Calculated properties

Crystal; Space group; Case; Method; Result
Co₄Mn₅Ni; P4/mmm, no. 123; -; PET-OMat-S (machine-learned potential); energy of formation -0.06 eV/atom
Si₄TiV; F222, no. 22; -; DFT (PBEsol); energy of formation -0.62 eV/atom
NbW3S7Se; P3m1; +1.6% uniaxial strain along [11-20], other dimensions held; optB88-vdW; computed band gap 0.00 eV
CdMg₄O₆Zn; P2/m, no. 10; -; DFT (LDA); volume 9.9 Å³/atom